First-principles data

PBEsol on HSE06 geometries gives a Sr substitutional on Hf next to a Cu interstitial in monoclinic hafnium oxide (charge 0, spin 1/2, about C1 symmetry, nucleus: Hf with 7 O at 2.04 to 2.29 Å, 3.77 Å from the atom with the most spin) (remark: hardly checked against measurements for such a metal; the isotropic part lacks core polarization) an isotropic ¹⁷⁷Hf hyperfine coupling a of 3.93 MHz and an axial ¹⁷⁷Hf hyperfine coupling b (A∥ = a + 2b) of 1.14 MHz.
PBEsol with a finer k-mesh on r²SCAN+rVV10 geometries predicts that a shorted Hf0.5Zr0.5O2-based FeCAP (Pca21 phase, (111) orientation) with Ir(111) electrodes (6 cation planes thick, ordered alloy, fcc Ir strained to fit the film, abrupt single-domain model, polarization counted from cubic fluorite, with 1/2 F added for each outermost cation at its top interface, polarized toward the top interface) (remark: not checked against measurements; includes any change in the interface's reconstruction) has an energy change from the stoichiometric interface (relative to F2 at 0 K, uncorrected) of -3.01 eV per F added.
r2SCAN predicts that zinc blende AlN co-doped with 4.17% Li and 4.17% Ta on the cation sites (stress-free, one quasi-random Al44Li2Ta2N48 cell) (remark: not checked against measurements) has a lattice constant a of 4.399 Å.
HSE06 gives a Ti substitutional on Si next to a H interstitial in beta-silicon nitride (net spin 0 μB at charge -1 and 1 μB at charge -2) (remark: such barriers missed their lab check, and real ones can be far lower) a classical capture barrier from the configuration-coordinate curves (electron capture at charge -1) of 0.07 eV and a Marcus capture barrier (electron capture at charge -1) of 0.06 eV.